Simulation summary

We ran optB88-vdW on an atomically thin sheet of monoclinic AlCl₃ in C2/m (3-layer-thick film) and found that its cleavage energy is 0.30 J/m².